{"compound": "Sn7STe6", "space_group": "R-3m, no. 166", "method": "DFT (r2SCAN)", "lowest optical phonon at the zone centre (negative if imaginary) [cm⁻¹]": -67.76}
{"compound": "Pb2ScNbO6", "space_group": "P4/mmm", "method": "DFT-PBEsol", "lowest optical phonon at the zone centre (negative if imaginary) [cm⁻¹]": -194.4}
{"compound": "Ga3Al3P2Sb4", "space_group": "P3m1", "system": "+0.75% uniaxial strain along [11-20]", "method": "DFT-PBEsol", "lowest optical phonon at the zone centre (negative if imaginary) [cm⁻¹]": 30.03}
{"compound": "SnB2TiS6", "space_group": "R-3, no. 148", "system": "(0001)-plane biaxial strain: +0.5%", "method": "PET-OMat-S (machine-learned potential)", "lowest optical phonon at the zone centre (negative if imaginary) [cm⁻¹]": 38.34}
{"compound": "LaYCN2O2", "space_group": "P3m1, no. 156", "system": "20 GPa", "method": "hybrid DFT (HSE06)", "lowest optical phonon at the zone centre (negative if imaginary) [cm⁻¹]": 99.35}
{"compound": "Co2TaSi3", "space_group": "P-4m2, no. 115", "method": "hybrid DFT (HSE06)", "lowest optical phonon at the zone centre (negative if imaginary) [cm⁻¹]": 171.2}
{"compound": "HfTiSn2C4", "space_group": "P3m1", "system": "-3% biaxial strain in the (11-20) plane, other dimensions held", "method": "DFT (r2SCAN)", "lowest optical phonon at the zone centre (negative if imaginary) [cm⁻¹]": 57.39, "mean electronic relative permittivity": 10.66, "long-wavelength refractive index (mean over directions)": 3.266}
{"compound": "ZrVI6", "space_group": "P-31m", "system": "at 4 GPa", "method": "r2SCAN+D3(BJ)", "remark": "not the ground state", "lowest optical phonon at the zone centre (negative if imaginary) [cm⁻¹]": 66.41}
{"compound": "Ni8Sn", "space_group": "I4/mmm, no. 139", "system": "(001)-plane biaxial strain: +1.5%", "method": "SevenNet-l3i5 (machine-learned potential)", "lowest optical phonon at the zone centre (negative if imaginary) [cm⁻¹]": 111.7}
{"compound": "AgPtCu", "space_group": "P4/nmm, no. 129", "system": "lattice fixed to that of CoPtCu", "method": "hybrid DFT (HSE06)", "lowest optical phonon at the zone centre (negative if imaginary) [cm⁻¹]": 76.61}
{"compound": "Li2LaO6I", "space_group": "R-3", "system": "at 8 GPa", "method": "DFT-PBEsol", "lowest optical phonon at the zone centre (negative if imaginary) [cm⁻¹]": 117.7, "mean electronic relative permittivity": 3.821, "long-wavelength refractive index (mean over directions)": 1.955, "birefringence (extraordinary less ordinary index)": 0.071}
{"compound": "AgGeBi", "space_group": "P3m1, no. 156", "system": "lattice fixed to that of AuGeBi", "method": "PET-OMat-S (machine-learned potential)", "remark": "doubtful: it relaxed to a cell whose proportions differ from the given one's by over 8%", "lowest optical phonon at the zone centre (negative if imaginary) [cm⁻¹]": 54.19}